Computed values

GGA-PBEsol gives the (100) surface of MoSi2-type Ti2Pd (space group I4/mmm) (6.2 Å film) a density of states within about 0.2 eV of the Fermi level of 1.210 states/eV per atom.

LDA (VWN) predicts that a (001)-oriented surface of rock-salt InN (4.7 Å thick film) (remark: doubtful) has a density of states within about 0.2 eV of the Fermi level of 0.117 states/eV per atom.

WC gives a (110)-oriented surface of TaNb3 (space group Fm-3m) (9.4 Å thick film) a density of states within about 0.2 eV of the Fermi level of 1.365 states/eV per atom.

r²SCAN predicts that a (100)-oriented surface of WTi5C6 (space group C2/m) (6.4 Å thick film) (remark: doubtful) has a density of states within about 0.2 eV of the Fermi level of 0.301 states/eV per atom.

r2SCAN+rVV10 predicts that the (010) surface of TiTaNbMo3 (space group Cmm2) (4.5 Å film) has a density of states within about 0.2 eV of the Fermi level of 0.995 states/eV per atom.

GGA-PBEsol gives the (11-20) surface of Ru2N (space group R-3m) (6.8 Å film) a density of states within about 0.2 eV of the Fermi level of 1.111 states/eV per atom.

GGA-PBEsol gives the (111) surface of Fe3Ge (space group Pm-3m) (6.2 Å film) (remark: doubtful) a density of states within about 0.2 eV of the Fermi level of 0.669 states/eV per atom and a spin polarisation near the Fermi level of -18.84 %.

revPBE predicts that the (110) surface of rock-salt TaC (space group Fm-3m) (9.5 Å film) has a density of states within about 0.2 eV of the Fermi level of 0.355 states/eV per atom.

DFT-LDA gives a (010)-oriented surface of TiCoNi2Al2 (space group Amm2) (8.1 Å thick film) a density of states within about 0.2 eV of the Fermi level of 0.777 states/eV per atom.

DFT-LDA gives the (11-20) surface of TiAl (space group P-6m2) (8.5 Å film) a density of states within about 0.2 eV of the Fermi level of 0.920 states/eV per atom.

PW91 gives a (110)-oriented surface of TiRu2Cu (space group P4/mmm) (6.5 Å thick film) a density of states within about 0.2 eV of the Fermi level of 1.145 states/eV per atom.

optB86b-vdW gives GeSe2 (space group P-3m1) a density of states within about 0.2 eV of the Fermi level of 0.313 states/eV per atom and a mean Fermi velocity of 3.329 10⁵ m/s.